Computed values

With r²SCAN, we obtain for Cu3In2GaO6 (C2/m) a lowest optical phonon frequency at Γ (imaginary shown as negative) of 61.02 cm-1. With r²SCAN+D3(BJ), we obtain for AsOF (P-1) (at 8 GPa) a lowest optical phonon frequency at Γ (imaginary shown as negative) of -240.2 cm-1. With r²SCAN, we obtain for GaAl4AsSb4 (R3m) a lowest optical phonon frequency at Γ (imaginary shown as negative) of 39.63 cm-1. Calculations on rhombohedral ordered In0.6Al0.4P0.6As0.4 (R3m, no. 160) with HSE yield a lowest optical phonon frequency at Γ (imaginary shown as negative) of 40.57 cm-1. Calculations on tetragonal As1 Li1 O1 Sr2 (P4/mmm, no. 123) with SG4 yield a lowest optical phonon frequency at Γ (imaginary shown as negative) of 74.37 cm-1. With HSE, we obtain for rhombohedral C2 In3 (R-3m, no. 166) a lowest optical phonon frequency at Γ (imaginary shown as negative) of 38.27 cm-1. With r²SCAN, we obtain for TiZn2Ga (P4/mmm) a lowest optical phonon frequency at Γ (imaginary shown as negative) of 145.9 cm-1, a basal-plane resistivity due to electron-phonon scattering at room temperature of 9.716 micro-ohm cm, a phonon resistivity ρ_ph parallel to c at room temperature of 12.81 micro-ohm cm, a total EPC strength λ of 0.183 and an electronic mean free path at room temperature of 14.78 nm. With CAM-B3LYP+SOC, we obtain for monoclinic In2 O7 Ti2 (C2/m, no. 12) (-3% isotropic strain within the (001) plane) a lowest optical phonon frequency at Γ (imaginary shown as negative) of 99.07 cm-1.